Calculations on hBN with C on B(0,0) N(-1,-2) with r2SCAN Berry phase and orbital centroids yield a dipole moment change on excitation of 12.0 D.